NbMn3Pt12 (space group P4/mmm) | r²SCAN | compression modulus: 235 GPa
MnSc2CrO6 (space group P2_1/c) | r²SCAN+U | compression modulus: 181 GPa